First-principles data

GGA-PBE gives Se [Pm-3m] (+3.6% biaxial strain in the (001) plane, other dimensions held) a near-Fermi-level density of states (DOS, window half-width ≈ 0.2 eV) of 0.558 states/eV per atom and a ⟨σ_∥⟩ (tension positive) of 4.851 GPa.

r²SCAN predicts that MnFe2Pt [Pmm2] has a near-Fermi-level density of states (DOS, window half-width ≈ 0.2 eV) of 0.633 states/eV per atom, a spin polarization near the Fermi level of -53.73 % and a maximum spin magnetic moment on a single atom of 3.725 Bohr magnetons.

LDA gives Mo2TiHfSi4 [Pm, monoclinic] a near-Fermi-level density of states (DOS, window half-width ≈ 0.2 eV) of 0.698 states/eV per atom.

r²SCAN+D4 gives LaAu3SiAl [P2/m, monoclinic] a near-Fermi-level density of states (DOS, window half-width ≈ 0.2 eV) of 0.359 states/eV per atom.